Calculated properties

ScPt2Zn (P4/mmm) | HSE06 | bulk modulus K: 163 GPa
Pb₅S₂Se₂Te (R3m) | PBEsol | bulk modulus K: 54 GPa
intermetallic MgCu₂Ga (Fm3̄m) | r2SCAN | bulk modulus K: 104 GPa
potassium yttrium telluride KYTe₂ (R3̄m) | PET-OMAD-S (machine-learned potential) | bulk modulus K: 29 GPa